Calculated properties

| Crystal | Space group | System | Theory | Remark | Result |
|---|---|---|---|---|---|
| monoclinic Ga2O3 | - | vacancy–Ca defect pair (VO–CaGa), with the O site 3-coordinated by Ga (⟨d⟩ = 1.91 Å) and the Ga site 6-coordinated by O (⟨d⟩ = 2.00 Å), net spin moment 0 μ_B at q = +1, 1 μ_B at q = 0 | DD-r²SCAN | one charge is never the lowest (negative U) | mass-weighted structural difference ΔQ = (Σ mi ΔR_i²)^½ between charge states +1 and 0 9.34 amu^½ Å; largest atomic displacement between the +1 and 0 charge states 1.05 Å |
| reaction Si(SiH3)F2-SiH3 + OH⁻ (Si-Si cleavage, aqueous, Si cluster model) | - | etchant at 1 mol/L, no additional explicit waters, associative path | r²SCAN-D4/SMD//B3LYP-D4 | this method missed its lab check; no saddle was found, so a constrained structure stands in for it; with so few waters the separated reactants lie too high, so the etchant seems too reactive | G(TS1) − G(separated reactants) for Si–O formation at 25 °C 16.1 kJ mol⁻¹ |
| polar orthorhombic HfO2 | #29 | H–Al defect pair (H_{i}–Al_{Hf}), charge +1, spin 1/2, about C1 symmetry, nucleus: Al with 5 O at 1.85 to 1.97 Å and 1 H at 2.12 Å, part of the defect, 2.47 Å from the atom with the most spin | PBEsol on HSE06 geometries | a lower, rearranged state exists; the electron may be partly the host's own | quadrupole coupling constant CQ(²⁷Al) 5.32 MHz; N↑ − N↓ in the atom's Voronoi cell 0.000 electrons |
| amorphous In-Zn-O with In:Zn = 2:1 | - | In atom (bonded to 5 O; 2.49 Å from the defect) at an O vacancy holding one H (charge -1; as H on metal; the missing O was bonded to 2 In and 2 Zn; nearest metals Zn at 2.1 Å, Zn at 2.2 Å, In at 2.5 Å, In at 2.5 Å and In at 3.2 Å) | DFT-r2SCAN | not checked against measurements; a learned potential made the glass; the structure isn't a minimum in HSE06; it may ionize in a larger cell; metals trap two of the electrons, and in HSE06 such forms are almost never as stable as charge +1; includes a lasting rearrangement of the glass; without the cell's charged background, about 0.2 eV higher per unit of positive charge; with the core hole its sign may differ | ΔEB(In 1s, initial state) with respect to the pristine-film In average 0.48 eV; initial-state ΔBE(In 1s) vs. the same atom without the defect 0.42 eV |
| tetragonal (P42/nmc) ZrO2 co-doped with 3.12 at.% Mg and 3.12 at.% W (cation basis) | - | fully relaxed, single Zr30MgWO64 SQS | DFT (LDA) | not checked against measurements | longest pseudocubic axis 5.108 Å |
| pristine Co(0001) | - | surface Co atom (bonded to 9 Co, and to Hf of the adsorbate; 0.2 Å below the adsorbate-free surface's top heavy atom) beside intact adsorbed HfBr4, adsorbate coverage of 1.19 per nm² | PBEsol ΔSCF on r²SCAN+rVV10 geometries | its lab check passed, but had no case like this; its calibration, in a metal, may not carry over; about the mean of a spin-split line | Co 2p3/2 BE (vs. EF, one-point calibration to experiment) 778.43 eV |
| aqueous-phase scission of the silicon–oxygen bond in Si(OSiH3)F2-OSiH3 (a molecular model for SiO2) by H3PO4 | - | 6 additional explicit H₂O, etchant at 1 mol L⁻¹, alternative pathway (associative) rather than the lowest found | LC-ωPBE-D3(BJ)/SMD//B3LYP-D4 | this method missed its lab check | ΔG‡ at 25 °C (maximum rise in G from the reactants or any prior minimum) 67.3 kJ mol⁻¹ |
| reaction Hf(cyclo[CCHCHCHCH])(NH)Cl* → Hf(cyclo[CCHCHCHCH])(NH)* + Cl* on Hf/N-terminated HfN(100) | - | - | RPBE//rev-vdW-DF2 | this method puts whole depositions too far uphill | reaction energy with each species adsorbed separately 0.32 eV |
| interstitially incorporated Ge in amorphous Ni50Ta50 | - | relaxed from the largest voids, site-averaged | RPBE on r²SCAN geometries | the same calculation in r2SCAN missed its lab check; a learned potential made the glass; single hops understate the barrier to diffusion | lowest single-hop migration barrier 1.10 eV |
| thermal ALD of Ir on Ir(211) using CpIr(COD) and HCOOH | - | doses: 10 Pa for 2 s then 100 Pa for 10 s, with 5 s purges, cod: 1,5-cyclooctadiene | a mean-field microkinetic model on optB88-vdW//rev-vdW-DF2 (worse than guessing on published processes) | this model missed its lab check; every site acts as a step edge in the model; the precursor already loosens a ligand as it lands; the model has no sink for the precursor's carbon, so any that stays limits growth; self-limited growth, with solid C favoured | net Ir atom uptake per ALD cycle at 400 °C 1.6 atoms/nm² |
| the reaction SiCl2N(C(CH3)(NCH3))(CH3)* → SiClN(C(CH3)(NCH3))(CH3)* + Cl* on Ni/Si-terminated NiSi(010) (axes b < a < c) | - | - | harmonic transition-state theory on RPBE//rev-vdW-DF2 | - | log10 of the rate constant of the forward reaction in s⁻¹ at 200 °C 11.0; log10 of the rate constant of the forward reaction in s⁻¹ at 300 °C 11.3; log10 of the rate constant of the forward reaction in s⁻¹ at 400 °C 11.5; log10 of the backward rate constant in site⁻¹ s⁻¹ at 300 °C and unit coverages 6.6 |
| reactant complex of the gas-phase oxidative addition Ir(MeCp) + H2S → IrH(MeCp)(SH) | - | spin multiplicity 3 | ωB97X-D3(BJ) | - | interatomic distance R(S-H) for the bond cleaved during the reaction 1.35 Å; MBO of the S–H bond that breaks in the reaction 0.93; r(Ir–S) for the bond made in the reaction 2.27 Å; Mayer bond order of the Ir–S bond formed in the reaction 0.89; r(Ir–H) for the bond made in the reaction 2.99 Å; Mayer bond order of the Ir–H bond formed in the reaction 0.00 |
| rhombohedral LaAlO3 | R-3c | P migration by the interstitial mechanism, path: the lowest for long-range travel, charge -1 | DFT-r2SCAN | depends on the cell's size; not checked against measurements | barrier height for migration 1.24 eV |
| amorphous In-Zn oxide (In:Zn = 1:2) | - | O atom (bonded to 4 Zn; 3.03 Å from the defect) at two interstitial H from a split H2 (charge 0; as one H on metal and a hydroxyl; the metals nearest to either H are Zn at 1.6 Å, Zn at 2.4 Å, Zn at 2.4 Å, Zn at 2.5 Å and In at 2.6 Å) | DFT-r2SCAN | such values missed their lab check; a learned potential made the glass | ¹⁷O quadrupole coupling constant (C_Q) 2.24 MHz; asymmetry parameter η of the electric field gradient tensor 0.44 |
| C | #227 | Sn–B defect pair (SnC–BC), charge-state-specific ground-state geometry | DFT-HSE06 | - | ΔE^f (q = +1, EF = Ev, hydrostatic, ΔV/V0 = -1.5%) 732 meV; ΔE^f (q = +1, EF = Ev, hydrostatic, ΔV/V0 = +1.5%) -717 meV; formation energy relative to the unstrained crystal at -2% biaxial strain in the (001) plane, most stable orientation, defect charge +1, Fermi energy at the valence band edge 1814 meV; formation energy relative to the unstrained crystal at +2% biaxial strain in the (001) plane, most stable orientation, defect charge +1, Fermi energy at the valence band edge -1467 meV; change in defect formation energy at -1% strain under uniaxial stress along [110] for charge state +1, most favorable orientation, Fermi level at the VBM 387 meV; change in defect formation energy at +1% strain under uniaxial stress along [110] for charge state +1, most favorable orientation, Fermi level at the VBM -426 meV |
| vacancy-compensated La-doped Pca2₁ ZrO2, La on 6.25% of cation sites and vacancies on 1.56% of O sites | - | in-plane lattice fixed to the polar phase's (001) plane at 0% biaxial strain, most stable orientation of this phase, one Zr30La2O63 special quasirandom structure | HSE06 on r²SCAN+rVV10 geometries | not checked against measurements | computed energy band gap (counting any defect levels) 4.90 eV |
| Cu | Fm-3m | adsorbed atomic Si on the (111) surface, unreconstructed, with the B step (close-packed, with a triangular microfacet), on the vicinal (332) surface with terraces 11.7 Å wide, one Si per 7.6 Å of step, with Si in the terrace's middle, bonded to 3 Cu of the terrace | r²SCAN+rVV10 on rescaled PBEsol geometries | not checked against measurements | energy relative to the most stable terrace site 0.03 eV |
| clean alpha-Al2O3 (0001) | - | ordered monolayer of the carboxylic acid C12H25NO2 (R-COOH → RCOO* + H*, R = 11-aminoundecyl, H* on a surface anion) | optB88-vdW on rev-vdW-DF2 geometries | this kind of calculation missed its lab check | grafting density giving the lowest per-molecule energy (of 2.56, 3.41 and 5.11) 3.41 molecules/nm² |
| bare anatase TiO2(101) | - | Cl atom (bonded to Mo, and to Ti of the surface; Cl-Mo 2.86 Å, Cl-surface Ti 2.39 Å) of intact adsorbed MoOCl4, coverage 0.86 per nm² | r²SCAN ΔSCF on r²SCAN+rVV10 geometries | its lab check passed, but had no case like this; partly dissociated, with a bond stretched by over 18%; at best metastable, as a reacted form is lower | Cl 2p3/2 core-level binding energy (CLBE, from the surface's pre-adsorption vacuum level, aligned to one measured peak) 203.34 eV |
| amorphous In-Ga-Zn oxide (In:Ga:Zn = 2:3:1) | - | O atom (neighbours Ga at 1.84 Å (which has 4 O), Ga at 1.95 Å (4 O), In at 2.12 Å (6 O); 2.35 Å from the defect) at interstitial H (charge -1; as H on metal; nearest metals Zn at 1.6 Å, Ga at 1.7 Å, Ga at 3.2 Å, Ga at 3.5 Å and Zn at 3.6 Å) | HSE06 ΔSCF on r²SCAN geometries | not checked against measurements; a learned potential made the glass; usually not the lowest form at this charge; without the cell's charged background, about 0.2 eV higher per unit of positive charge | O 1s XPS binding energy shift vs. the mean over O atoms in the defect-free film -0.47 eV |
| amorphous In-Ga-Zn oxide (In:Ga:Zn = 1:4:1) | - | O atom (bonded to 2 Ga and 1 Zn; 3.91 Å from the defect) at interstitial H (charge -1; as H on metal; nearest metals Ga at 1.6 Å, Zn at 1.8 Å, Ga at 2.8 Å, Ga at 2.9 Å and Ga at 3.0 Å) | LAK on r²SCAN geometries | such values missed their lab check; a learned potential made the glass; usually not the lowest form at this charge | ¹⁷O quadrupole coupling constant (C_Q) 5.61 MHz |
| bare Al(111) surface | - | band of the skeletal bend at CH bonded to two C and Ru (mixed with the bend of CH bonded to two C and Ru; skeletal bend at Ru bonded to four Al and five C; the higher in wavenumber of 2 such; 2 modes per cell) at the reacting site after the step RuCp2 → Ru(C5H5)* + C5H5*, slab model with a cell area of 1.1 nm² | rev-vdW-DF2 | not checked against measurements; the product may have lower forms | absolute IR intensity A per cell (E-field perpendicular to the surface) 0.0 km/mol |
| TiI4 adsorbed on the Al-terminated (110) face of Al3Ti after preadsorption of 5.7 C2H5 species per nm² | - | periodic surface cell of 1.4 square nanometres | rev-vdW-DF2 | this method missed its lab check on clean surfaces; it binds differently on the clean surface | coverage-induced change in adsorption energy from the clean surface (positive if weaker) 1.95 eV |
| zinc-blende GaAs | - | W incorporated on the Ga sublattice (WGa), charge 0, spin 1/2, about D2d symmetry, nucleus: Ga with 4 As at 2.45 to 2.47 Å, 4.02 Å from the atom with the most spin, mean of 4 alike | DD-PBE0 on HSE06 geometries | the ground state is unsure; the isotropic part lacks core polarization | isotropic hyperfine parameter a(⁶⁹Ga) 145 MHz; anisotropic part (A∥ − a_iso)/2 of the ⁶⁹Ga hyperfine interaction 6.42 MHz |